r²SCAN+U predicts that NiGa2GeO6 (space group C2/c) (at 600 K) has a 50% quantile of the κ<sub>L</sub>-weighted phonon frequency distribution of 72 1/cm and a 90% quantile of the κ<sub>L</sub>-weighted phonon frequency distribution of 184 1/cm.
r²SCAN+rVV10 gives HgAgSI (space group P2<sub>1</sub>2<sub>1</sub>2<sub>1</sub>) a mean vibrational wavenumber of the Ag sublattice of 66 1/cm, a mean vibrational wavenumber of the Hg sublattice of 67 1/cm, a mean vibrational wavenumber of the S sublattice of 266 1/cm and a mean vibrational wavenumber of the I sublattice of 73 1/cm.
HSE06+SOC predicts that negative charge carriers (e⁻) in Ca<sub>3</sub>P<sub>2</sub> (space group C2/m) has a thermoelectric power (TEP) at 300 K with doping of 1e+18 per cubic centimetre of -640 μV/K, a thermoelectric power (TEP) at 300 K with doping of 1e+19 per cubic centimetre of -442 μV/K, a thermoelectric power (TEP) at 300 K with doping of 1e+20 per cubic centimetre of -253 μV/K and a thermoelectric power (TEP) at 300 K with doping of 1e+21 per cubic centimetre of -94 μV/K.
r2SCAN gives monoclinic Nb<sub>6</sub>C<sub>5</sub> (space group C2/m) (at 600 K) (remark: metallic, and in good metals electrons carry most of the heat; by r2SCAN, their part is 21 W/(m K) at 300 K; the lattice part leaves out scattering by electrons, so may be too high) a κ<sub>L</sub> along a of 23 W/(m K), a lattice thermal conductivity along [010] of 20 W/(m K) and a c-axis lattice thermal conductivity of 24 W/(m K).